Computed values

V2HfScP2 (space group I4mm) was studied in DFT (LDA) (remark: doubtful: it includes the strain energy of another functional's geometry), where its formation enthalpy equals -1.2 eV atom⁻¹.
Within DFT-PBEsol, MoTi2Si6 (space group C222) is found to have a calculated electronic band gap of 0.0 eV.
Within DFT-PBEsol, AuLiP2 (space group C2/m) (remark: without LO-TO splitting) is found to have a highest Γ-point phonon frequency of 486 cm^-1.
Within DFT-r2SCAN, Fr2AsOCl3F2 (space group Cm) (remark: doubtful: two programs disagree under PBEsol) is found to have a unit-cell parameter b of 9.445 angstrom and an average distance between each F atom and its closest neighbour of 1.804 angstrom.
Within DFT-HSE06, Pt2Ti2GeC (space group R3m) is found to have a calculated lowest direct band-gap energy E_dir of 1.252 eV.
Within SOGGA11, NiPt2Ta (space group I4/mmm) is found to have a ρ_0λ within the basal plane of 15.54 10⁻¹⁶ Ω m² and a (ρλ)_c of 11.15 10⁻¹⁶ Ω m².
Within DFT-r2SCAN, SnC (space group P42/mnm) is found to have a crystal density of 6.432 g/cm3, an average nearest-neighbor distance of 2.158 angstrom, a unit-cell parameter a of 6.152 angstrom, a c of 3.567 angstrom and an average distance from the Sn site to its 4 nearest neighbors of 2.187 angstrom.
Within DFT-r2SCAN, Sr2ZnPBi (space group P2_1/m) is found to have a lowest optical phonon frequency at Γ (imaginary shown as negative) of 40.86 cm^-1, an average lattice thermal conductivity at 300 K of 1.727 W/mK and an average lattice thermal conductivity of the isotopically pure crystal at 300 K of 1.737 W/mK.
Within DFT-PBEsol, PtF3 (space group R-3c) is found to have a DOS within ~0.4 eV of E_F of 0.550 states/eV per atom.
CaNa2Cl4 (space group Cmmm) was studied in HSE06+BSE, where its electron–hole binding energy of the lowest direct excitonic state equals 1.033 eV, its energy of the first bright exciton equals 5.804 eV and its n at 589 nm including e–h interaction equals 1.746.
AgKRbSb (space group Ama2) was studied in DFT-r2SCAN, where its direction-averaged optical dielectric constant equals 6.250 and its directionally averaged long-wavelength refractive index equals 2.500.
Within BEEF-vdW, SnAg2SeTe2 (space group Cmc2_1) (remark: doubtful: it includes the strain energy of another functional's geometry) is found to have a formation enthalpy of -0.1 eV atom⁻¹.
Within DFT-PBEsol, PbBaSe2 (space group P4/mmm) (remark: doubtful) is found to have a direction-averaged optical dielectric constant of 11.82 and a directionally averaged long-wavelength refractive index of 3.438.
Within DFT (LDA), InAlMo2O8 (space group P-3m1) is found to have a calculated electronic band gap of 3.3 eV.
TiGe3N4O2 (space group P1) was studied in DFT-HSE06, where its longitudinal wave velocity of the polycrystalline aggregate equals 6.381 km s⁻¹, its isotropic aggregate V_S equals 3.671 km s⁻¹ and its Debye temperature Θ_D from the average sound velocity equals 496.4 K.
Gd3ScO (space group Pm-3m) was studied in AM05+U (remark: not the ground state), where its lowest optical phonon frequency at Γ (imaginary shown as negative) equals 104.3 cm^-1.
AlGaMgSe2Te2 (space group P1) was studied in DFT-r2SCAN, where its calculated electronic band gap equals 2.2 eV.
Within DFT (LDA), ZnBaO2 (space group R-3m) (P = 3 GPa) is found to have a calculated lowest direct band-gap energy E_dir of 3.164 eV.
SnSr4S5 (space group R-3m) was studied in DFT-PBEsol, where its Debye temperature Θ_D from the average sound velocity equals 320.4 K.
HfAgCsF6 (space group P312) (+4.5% shear deformation between [1-100] and [11-20]) was studied in PET-OMat-S (machine-learned potential), where its strain energy E_s equals 0.694 meV/atom and its σ_shear equals 0.221 GPa.
Within DFT-PBEsol, ordered LaAl0.5Ga0.5 (space group Pm) is found to have a V/N of 27 Å³/atom.
Within DFT-PBEsol, SnNi4Gd (space group Cmmm) is found to have a bulk modulus K of 148 GPa.
TiZrHfBa3O9 (space group P3m1) was studied in M06-SX, where its calculated electronic band gap equals 4.7 eV.
In4GaPAs4 (space group R3m) was studied in BEEF-vdW, where its V/N equals 28 Å³/atom.
GaZn2AgSe4 (space group I-42m) was studied in ωB97X, where its calculated electronic band gap equals 6.0 eV.
CuAcTeO6 (space group P312) (+2.4% shear deformation between [11-20] and [0001]) was studied in DFT-HSE06, where its lowest optical phonon frequency at Γ (imaginary shown as negative) equals 91.82 cm^-1.
33R-SiC (space group R3m) (+1.5% biaxial strain in the (0001) plane) was studied in DFT-r2SCAN, where its out-of-plane strain ε_⊥ for the (0001) orientation equals -0.259 %.
Al2AgMgSr (space group Imm2) was studied in DFT-r2SCAN, where its room-temperature resistivity equals 15 μΩ·cm.
Nb2ScLuO8 (space group Cm) (cell parameters taken from LuAlNb2O8) was studied in DFT-PBEsol, where its calculated electronic band gap equals 3.2 eV.
Within MACE-MPA-0 (machine-learned potential), GaPt2Sc3 (space group P4/mmm) is found to have a bulk modulus K of 108 GPa.
Within DFT-r2SCAN, Ga2Al3NPAs3 (space group Cm) is found to have an average distance between each Ga atom and its closest neighbour of 2.076 angstrom and an average distance between each Al atom and its closest neighbour of 2.200 angstrom.
Within DFT-r2SCAN, Mg3TaN3 (space group Cmcm) (-1% biaxial strain in the (100) plane) is found to have a calculated electronic band gap of 0.0 eV.